DFT results

We ran transition-state theory on optB88-vdW//r2SCAN+rVV10 on the reaction [C5H7O2]* + WF6 → F* + [C5H7O2]WF5* at a full inhibitor layer of acetylacetone (enol) (bound by Hacac → C5H7O2* + ½ H2; 2.7 per nm²) on bare W(110) (1.48 nm² cell, gas at 10 Pa) (remark: not checked against measurements; the adsorbed precursor is ionized, so this holds only at about one per cell; with estimated vibrations) and found that its Arrhenius activation energy for reaction from the adsorbed state (400 °C) is 1.58 eV, its log10[k(400 °C)/s⁻¹] for the adsorbed precursor state reacting is -0.8 and its base-10 logarithm of the per-site forward rate in s⁻¹ at 400 °C, assuming no reverse reaction is -7.1.

When H2O adsorbed on a full inhibitor layer of octylphosphonic acid (bound by OctPO3H2 + NH2* → PC8H18O3* + NH3; 4.3 per nm²) on amorphous Si$_3$N$_4$ with 4.3 NH$_2$ and 4.3 NH per 100 Å² of surface (1.16 nm² cell) is calculated with HSE06-D3(BJ)//r2SCAN+rVV10 (remark: r2SCAN+rVV10 missed its lab check on layers' densities and losses; one patch of a glass that a learned potential made; the slab has a lower form), the adsorption energy of the intact molecule, negative when bound is -0.13 eV.

When the reaction O-H* + MoO2Cl2 → O-MoO2Cl* + HCl at a full inhibitor layer of octylphosphonic acid (bound by OctPO3H2 + OH* → PC8H18O3* + H2O; 4.1 per nm²), less one molecule per cell, on amorphous SiO$_2$ with 4.1×10¹⁴ OH/cm² (1.45 nm² cell, gas at 10 Pa) is calculated with transition-state theory on r2SCAN+rVV10 (remark: not checked against measurements; from a constrained structure, not a true saddle; one patch of a glass that a learned potential made; the reference layer relaxed to a lower form; the slab has a lower form; the top may be a constrained point on the way into the layer; with estimated vibrations), the Arrhenius activation energy for reaction from the adsorbed state (400 °C) is 0.12 eV, the base-10 logarithm of the Arrhenius A factor for reaction from the adsorbed precursor state in s⁻¹ at 400 °C is 12.2, the log10[k(400 °C)/s⁻¹] for the adsorbed precursor state reacting is 11.3, the decadic logarithm of the reverse reaction rate constant, k in s⁻¹, at 400 °C is 11.4 and the log10 of the reactive sticking coefficient at 400 °C is -3.1.

When the reaction Hf(NMe2)4 → HfC8H24N4(H)* (in which the surface's O-H bond parts, with what it took from the surface in brackets; Hf(NMe2)4 = tetrakis(dimethylamido)hafnium) at a full inhibitor layer of HCOOH (bound by HCOOH + OH* → CHO2* + H2O; 6.7 per nm²), less one molecule per cell, on amorphous HfO$_2$ with 6.7×10¹⁴ OH/cm² (1.19 nm² cell) is calculated with r2SCAN+rVV10 (remark: not checked against measurements; an unconfirmed saddle; one patch of a glass that a learned potential made), the transition-state energy relative to the separated reactants is -0.29 eV and the reaction barrier from the adsorbed state is 0.99 eV.

When the reaction Mo(cht)(CO)3 → C10H7MoO3* + H* (by C-H scission, on the surface's metal atoms; Mo(cht)(CO)3 = tricarbonyl(cycloheptatriene)molybdenum) at a full inhibitor layer of pyridine (bound by pyridine → C5H4N* + ½ H2; 4.5 per nm²) on TiN(100) (clean surface) (1.78 nm² cell, gas at 10 Pa) is calculated with transition-state theory on optB88-vdW//r2SCAN+rVV10 (remark: not checked against measurements; a higher saddle may lie on the way; other bonds change too; with estimated vibrations), the decadic logarithm of the reverse reaction rate constant, k in s⁻¹, at 250 °C is -3.5.

We ran transition-state theory on r2SCAN+rVV10 on the reaction Hf(NMe2)4 → Hf(NMe2)3* + NMe2* (Hf(NMe2)4 = tetrakis(dimethylamido)hafnium) on H-covered Ru(0001) (1 ML, fcc sites) (1.01 nm² cell, gas at 10 Pa) (remark: this method missed its lab check on sticking probabilities; a structure isn't fully relaxed; another reaction may be faster; crowded by its periodic images; from a constrained structure, not a true saddle; the product can fall back, so it assumes a further step that takes 1 s; with estimated vibrations) and found that its log10(net TOF / s⁻¹) at 150 °C, without competing reactions is -11.4, its log10(net TOF / s⁻¹) at 250 °C, without competing reactions is -12.4, its log10(net TOF / s⁻¹) at 350 °C, without competing reactions is -13.1 and its log10(net TOF / s⁻¹) at 450 °C, without competing reactions is -13.6.

We ran r2SCAN+rVV10 on the reaction HfCl4 → HfCl3* + Cl* at a full inhibitor layer of 3-hexyne (bound by hexyne → C6H10*; 0.6 per nm²) on amorphous RuO$_2$ film on Ru(0001) bearing 3.8 OH/nm² (model of the native oxide on Ru) (1.57 nm² cell) (remark: one patch of a glass that a learned potential made) and found that its interatomic distance between the reacting hafnium and chlorine atoms at the transition state is 3.27 angstrom, its interatomic distance between the reacting hafnium and oxygen atoms at the transition state is 2.22 angstrom and its interatomic distance between the reacting chlorine and ruthenium atoms at the transition state is 2.43 angstrom.

We ran transition-state theory on optB88-vdW//r2SCAN+rVV10 on (ethylcyclopentadienyl)(pyrrolyl)ruthenium adsorbed on a full inhibitor layer of aniline (bound by aniline → C6H6N* + ½ H2; 5.4 per nm²) on bare copper(111) (1.48 nm² cell) (remark: not checked against measurements; with estimated vibrations) and found that its base-10 logarithm of the rate constant for desorption of the intact molecule in s⁻¹ at 150 °C is 11.3 and its base-10 logarithm of the rate constant for desorption of the intact molecule in s⁻¹ at 250 °C is 12.6.

We ran ωB97M-V//r2SCAN+rVV10 on the reaction [C2H3O2]* + MoO2(acac)2 → acac* + [C2H3O2]MoO2(acac)* (MoO2(acac)2 = bis(acetylacetonato)dioxomolybdenum) at a full inhibitor layer of acetic acid (bound by AcOH + OH* → C2H3O2* + H2O; 5.4 per nm²), less one molecule per cell, on amorphous Al$_2$O$_3$ with 7.2×10¹⁴ OH/cm² (1.11 nm² cell) (remark: not checked against measurements; one patch of a glass that a learned potential made; the reference layer relaxed to a lower form; the slab has a lower form) and found that its reaction energy before product desorption, relative to the separated reactants is 0.29 eV.

We ran transition-state theory on optB88-vdW//r2SCAN+rVV10 on MoCl5 adsorbed on a full inhibitor layer of 3-hexyne (bound by hexyne + H* → C6H11*; 2.8 per nm²), less one molecule per cell, on native cobalt oxide, modelled as wurtzite CoO(0001) with 5.7 bridging OH/nm² (1.40 nm² cell, gas at 10 Pa) (remark: not checked against measurements; this method nearly closes the oxide's gap; with estimated vibrations) and found that its log₁₀ of the equilibrium fractional surface coverage of the undissociated molecule at 400 °C, reactions excluded is 0.0.

We ran transition-state theory on optB88-vdW//r2SCAN+rVV10 (no better than guessing on published processes) on the initial uptake of bis(cyclopentadienyl)ruthenium with no inhibitor on bare Ru(0001) versus dried amorphous SiO2, with strained, exposed Si and 1.4 free OH per nm² (precursor at 10 Pa) (remark: r2SCAN+rVV10 missed its lab check on sticking probabilities; first steps on ideal surfaces, not a film's selectivity; one patch of a glass that a learned potential made; the limits are for a further step that takes 1 s or no time; the slab has a lower form; this approach missed its lab check on selectivity; uptake on Ru(0001) may be too high) and found that its lower limit of log10 of the uptake rate on Ru(0001) over that on dried SiO2 (150 °C) is 5.2, its lower limit of log10 of the uptake rate on Ru(0001) over that on dried SiO2 (250 °C) is 5.0, its lower limit of log10 of the uptake rate on Ru(0001) over that on dried SiO2 (350 °C) is 4.9, its upper limit of log10 of the uptake rate on Ru(0001) over that on dried SiO2 (150 °C) is 14.4, its upper limit of log10 of the uptake rate on Ru(0001) over that on dried SiO2 (250 °C) is 14.6 and its upper limit of log10 of the uptake rate on Ru(0001) over that on dried SiO2 (350 °C) is 12.2.